DFT results

formula & symmetry & case & functional & remark & energy of substitution [eV] \\
\hline
Rh$_5$TiSc$_2$B$_2$ & P4/mbm & tantalum incorporated on the scandium sublattice (TaSc), 1 of 8 replaced & SOGGA & doubtful: it includes the strain energy of another functional's geometry & 1.63 \\
delafossite AlAgO$_2$ & R$\bar{3}$m & zinc incorporated on the silver sublattice (ZnAg), 1 of 7 replaced & HSE06 & doubtful: it includes the strain energy of another functional's geometry & 0.29 \\
ordered Sc$_{0.25}$Ga$_{0.5}$Al$_{0.25}$N & Amm2 & selenium incorporated on the nitrogen sublattice (SeN) (next to 1 Al, 2 Ga and 1 Sc), 1 of 16 replaced & r2SCAN & - & 3.28 \\
Rh$_4$YSi$_2$ & P4$_2$/mnm & arsenic incorporated on the silicon sublattice (AsSi), 1 of 8 replaced & PBEsol & - & 0.56 \\
Al$_4$NiRh$_3$ & P4/mmm & copper incorporated on the rhodium sublattice (CuRh) (14-fold site), 1 of 12 replaced & HSE06 & - & 2.35 \\
NiRh$_4$Ca$_2$B$_4$ & Fmmm & hafnium incorporated on the calcium sublattice (HfCa), 1 of 8 replaced & r2SCAN & - & 0.76 \\
In$_2$Pt$_2$Sr & P$\bar{1}$ & lead incorporated on the indium sublattice (PbIn) (4-fold site), 1 of 12 replaced & SG4 & doubtful: it includes the strain energy of another functional's geometry & 0.46 \\
MAX-phase GaTa$_2$C & - & lutetium incorporated on the tantalum sublattice (LuTa), 1 of 16 replaced & r2SCAN & - & -0.26 \\
Zr$_3$Hf$_4$C$_7$ & Cm & boron incorporated on the carbon sublattice (BC) (site 4 of 7), 1 of 21 replaced & PET-OMAD-S (machine-learned potential) & - & 1.33 \\
Fe3Ge & Pm-3m & Li substituting for Fe, 1 in 24 & HSE06 & doubtful & 0.13 \\
AlTa$_2$C MAX phase & - & indium incorporated on the tantalum sublattice (InTa), 1 of 16 replaced & PET-MAD-S 1.6 (machine-learned potential) & - & 3.19 \\
Cd2Hg2SeTe3 & Pmm2 & As substituting for Te (site 1 of 2), 1 in 12 & r2SCAN & - & 1.18 \\
Ga$_7$BAs$_4$Sb$_4$ & Amm2 & zinc incorporated on the gallium sublattice (ZnGa) (site 3 of 5), 1 of 14 replaced & HSE06 & doubtful: it includes the strain energy of another functional's geometry & 0.59 \\
Mo$_2$Nb$_2$C$_3$ & C2/m & titanium incorporated on the niobium sublattice (TiNb), 1 of 8 replaced & PET-MAD-S 1.6 (machine-learned potential) & - & -0.86 \\
Ni$_2$Hf$_2$Si$_3$ & P2$_1$/m & germanium incorporated on the silicon sublattice (GeSi) (3-fold site), 1 of 12 replaced & PBEsol & - & 0.52 \\
Ba2CaPt7Al2 & C2/m & Ga substituting for Al, 1 in 6 & PBEsol & - & 0.55 \\
hexagonal Ga$_2$S$_3$ & P6$_1$ & bismuth incorporated on the sulfur sublattice (BiS) (site 3 of 3), 1 of 18 replaced & HSE06 & - & 2.27 \\
YRhAl4Ge2 & R-3m & Co substituting for Rh, 1 in 4 & r2SCAN & - & 1.52 \\
SnY$_3$C & R$\bar{3}$m & sulfur incorporated on the carbon sublattice (SC), 1 of 7 replaced & PBEsol & - & -1.80 \\
SbSeCl & - & I substituting for Se in a sheet, 1 in 10 & mBEEF & doubtful: it includes the strain energy of another functional's geometry & 0.64 \\
Ir$_2$Ba$_4$O$_9$ & P$\bar{3}$m1 & bromine incorporated on the oxygen sublattice (BrO) (5-fold site), 1 of 18 replaced & r2SCAN & - & 1.12 \\
GaIn$_5$P$_3$As$_3$ & Pmm2 & tellurium incorporated on the phosphorus sublattice (TeP) (site 3 of 3), 1 of 6 replaced & TM & doubtful: it includes the strain energy of another functional's geometry & 0.65 \\
Ta$_2$Hf$_3$Ge$_3$ & P6$_3$/mcm & arsenic incorporated on the germanium sublattice (AsGe), 1 of 12 replaced & PBEsol & - & -0.06 \\
ordered Hf$_{0.5}$Zr$_{0.5}$Fe$_2$ & F$\bar{4}$3m & ruthenium incorporated on the iron sublattice (RuFe), 1 of 16 replaced & LDA & doubtful: it includes the strain energy of another functional's geometry & 0.07 \\
SnPtSe4 & C2/m & Bi substituting for Se (next to 2 Pt and 1 Sn), 1 in 24 & r²SCAN+D3(BJ)-ATM & - & 1.08 \\
InZrSb$_2$ & Amm2 & yttrium incorporated on the zirconium sublattice (YZr), 1 of 6 replaced & r²SCAN+rVV10 & - & -0.82 \\
Pd6Ge2Sb & P31m & Ga substituting for Sb, 1 in 6 & r2SCAN & doubtful & -1.06 \\
NiCoTaSi$_3$ & R3m & manganese incorporated on the cobalt sublattice (MnCo), 1 of 4 replaced & PET-OMat-S (machine-learned potential) & - & 0.87 \\
SnAl$_5$Ba$_5$ & P$\bar{6}$m2 & mercury incorporated on the aluminum sublattice (HgAl) (4-fold site), 1 of 20 replaced & rMS-RPBEl & doubtful: it includes the strain energy of another functional's geometry & -0.33 \\
Ga$_2$NP & Cm & cadmium incorporated on the gallium sublattice (CdGa) (site 1 of 6), 1 of 12 replaced & r2SCAN & - & 1.45 \\
RuB$_2$ & Pmmn & copper incorporated on the ruthenium sublattice (CuRu), 1 of 8 replaced & GAM & - & 3.29 \\
SnHf$_4$C$_2$Se & P$\bar{6}$m2 & bromine incorporated on the selenium sublattice (BrSe), 1 of 4 replaced & MS0 & doubtful: it includes the strain energy of another functional's geometry & 1.49 \\